Computed values

Calculations on Ag2 Au1 Te2 [#12] (under biaxial strain of +2.4% in the (010) plane) with DFT (PBEsol) yield a reflectance at 589 nm of 51.62 %, a refractive index at 589 nm of 2.921, an extinction coefficient at 589 nm of 2.962, a refractive index at 193 nm of 1.266 and an extinction coefficient at 193 nm of 1.733.